[SCAN] W2MoTaS8 in P3m1: computed bandgap energy = 0.00 eV